compound, case, method, remark, result
bare Si0.5Ge0.5(100) with buckled dimers (p(2×2)), "etch step (*Ge)2(*SiF)GeF → the surface without it + GeF2(g) (GeF2 leaving, with its neighbour's F; once the site has reacted with 1 F2), 1.22 nm² supercell", r²SCAN+rVV10, it's only for a move to another site; one random arrangement of the alloy; other bonds change too; the saddle covers only part of the step; the saddle may be that of another motion, zero-point correction to the activation barrier -0.08 eV
"rearranged amorphous InGaZnO4 with OH, then modified by adding 3.4 HF per nm²", "recoil ejection of Zn from the surface, kick along the outward normal to the Zn atom, which has 3 Zn-O and 1 Zn-F bonds to the surface and lies 1.29 Å below the highest atom, 1.16 nm² cell at 0 K, one trajectory after a recoil of 10.38 eV, the departing fragment being the kicked atoms with any ligands that hung on them, less any that have broken away", r²SCAN molecular dynamics, "may be off, as the trajectory didn't conserve energy well; a learned potential made the glass", kinetic energy of the departing fragment along the normal (at 194.8 fs) 0.89 eV; kinetic energy of the departing fragment along the normal (at 221.8 fs) 1.01 eV; kinetic energy of the departing fragment along the normal (at 251.83 fs) 1.01 eV; kinetic energy of the departing fragment along the normal (at 285.1 fs) 0.29 eV
2H-AlN, "Ti_Al center, charge 0, spin 1/2, about Cs symmetry, nucleus: N with 3 Al at 1.87 to 1.90 Å and 1 Ti at 1.96 Å, 1.96 Å from the atom with the most spin", HSE, -, isotropic ¹⁴N hyperfine coupling a -2.89 MHz; axial ¹⁴N hyperfine coupling b (A∥ = a + 2b) -0.35 MHz; quadrupole coupling eQVzz/h of ¹⁴N -0.85 MHz; field-gradient asymmetry η 0.28; net spin on the atom (in its Voronoi cell) 0.002 electrons; net s spin on the atom (in its PAW sphere) -0.001 electrons
hydroxylated monoclinic HfO2(-111) with 2.3 terminal and 2.3 bridging OH per nm², "ordered monolayer of the silanetriol C18H40O3Si (O-H* + R-Si(OH)3 → O-Si(OH)2R* + H2O, R = octadecyl)", optB88-vdW on rev-vdW-DF2 geometries, "this kind of calculation missed its lab check; the silanes aren't cross-linked; at one density or more, protons moved, so the layer isn't quite the equation's product; at one density or more, includes a rearrangement of the surface", packing density with the lowest energy per molecule (out of 2.29 and 4.58) 2.29 molecules/nm²